Simulation summary

Calculations on aqueous [SnCl(OH)2]⁻ (trigonal pyramidal, singlet) with ωB97M-V/SMD//B3LYP-D4 with no outer waters yield an ε_HOMO of -8.441 eV, an E_LUMO (possibly a diffuse state) of 0.905 eV, a solvation free energy (continuum model) of -254.5 kJ/mol and a dipole moment in the center-of-mass frame of 6.03 D.
Calculations on the reaction CH3CCH* → CH3CC* + H* on Si-terminated Mo5Si3(110) with optB88-vdW//rev-vdW-DF2 (remark: not checked against measurements) yield a reaction energy E_rxn, non-interacting separate adsorbates of 0.35 eV.
Calculations on the gas-phase reaction Mo(acac)3 → Mo(CH3C(O)CHC(CH2)O)(acac)2 + H (acac: acetylacetonate) with rev-vdW-DF2//PBE0-D3(BJ) (remark: not checked against measurements) yield an enthalpy of reaction at 298 K of 304.6 kJ/mol.
Calculations on the complex formed by a substitutional Li impurity at the Ga site and a substitutional Sn impurity at the Ga site (Li_{Ga}–Sn_{Ga}) in GaN (charge 0, C1 symmetry, local vibrational mode: the highest of 5, mostly of atoms other than the defect's Li, in a phonon gap) with r2SCAN yield a modal KE fraction (N neighbour, 1.98 Å from defect Li) of 0.29, a modal KE fraction (N neighbour, 1.99 Å from defect Li) of 0.28 and a modal KE fraction (N neighbour, 1.97 Å from defect Li) of 0.20.